Crystal, Space group, Theory, Density of states within about 0.2 eV of the Fermi level [states/eV per atom]
Ir2Rh3Al5, "P4/mmm, #123", DFT-HSE06, 0.171